Calculated properties

LaCoAl (P21/c) by r²SCAN → volume 21 Å³/atom